Calculated properties

At the RPBE level, B1 ZnO shows a theoretical bandgap of 0.91 eV. In the lab, ZnO (P63mc) shows a band gap of 3.2 eV (300 K).

According to PBE, the (010) face of SnZnHf4 (C2/m) (3.6 Å film) has a density of states N(E) averaged over approximately EF ± 0.2 eV of 1.173 states/eV per atom.

At the PBEsol level, Mn incorporated on the Ni sublattice in CuAl2-type NiTa2 (I4/mcm) (1 in 8) shows a substitution energy of 0.53 eV.

At the PBEsol level, Sc5InYN7 (Cm) shows a ρ of 5.300 g/cm³, an average nearest-neighbor distance ⟨dNN⟩ of 2.226 angstrom, an a-axis lattice constant of 10.66 angstrom, a b of 3.222 angstrom, a c of 9.655 angstrom and a cell angle beta (conventional cell) of 95.99 deg.